Calculated properties

Formula  Space group  Functional  Remark  Magnetic moment [μB per atom]
NbAs  I4$_{1}$md  r2SCAN+rVV10  -  0.0
Sr$_{3}$MgGe$_{2}$O$_{8}$  C2/c  r²SCAN  -  0.0
chalcopyrite AgAlS$_{2}$  -  r²SCAN  -  0.0
CoSbTe  P2/m  r2SCAN+rVV10  -  0.1
Al$_{2}$GeTe  P-3m1  r2SCAN+rVV10  -  0.0
wurtzite CdS  -  HSE06+D3  -  0.0
Sc$_{6}$S$_{5}$  R-3m  r²SCAN  the magnetic order is undecided  0.0
BaAg$_{2}$O$_{2}$  I4$_{1}$/amd  HSEsol  -  0.0
MgP$_{4}$O$_{6}$Cl$_{10}$  P-1  r2SCAN+rVV10  -  0.0
Pr$_{2}$Ni$_{2}$In  P4/mbm  r²SCAN  4f moments left out  0.0
AgVF$_{6}$  C2/m  HSE  -  0.0
InAl$_{2}$P$_{3}$  Imm2  r²SCAN  -  0.0
ZrAuCd  P6$_{3}$/mmc  r²SCAN  -  0.0
Ag$_{3}$InGa$_{2}$Se$_{6}$  I-4  r2SCAN+rVV10  -  0.0
Fe$_{3}$Rh$_{4}$Si  R-3m  r²SCAN  -  1.5
Li$_{2}$CaTiO$_{4}$  I-42m  r²SCAN  -  0.0